The ligand transfer F* + AlCl(CH3)2 → CH3* + AlFCl(CH3), which hands CH3 to a top Al atom (originally bonded to 5 F) on α-AlF3(11-20) (1.39 nm² cell) was studied in r2SCAN+rVV10, where its C-Al distance at the transition state (a bond that the reaction forms) equals 2.01 Å, its Al-F distance at the transition state (a bond that the reaction forms) equals 1.73 Å, its Al-C distance at the transition state (a bond that the reaction breaks) equals 2.48 Å, its F-Al distance at the transition state (a bond that the reaction breaks) equals 1.97 Å and its lower bound on the transition state's imaginary frequency equals 167 cm-1.